Calculated properties

Formula & Space group & Method & Calculated electronic band gap [eV] \\
\hline
magnesium tetraphosphide & #92 & LAK & 1.99 \\